Computed values

Ru2Ba3O7 (I4/mmm), neutral vacant Ba site (9-fold site), 24-atom cell / GAM / density of states within about 0.4 eV of the Fermi level 0.295 states/eV per atom / spin polarisation near the Fermi level -31.69 % / largest spin moment on one atom 1.818 μB
AgNi4La2P3 (P-4m2) / HSE06 / density of states within about 0.4 eV of the Fermi level 0.344 states/eV per atom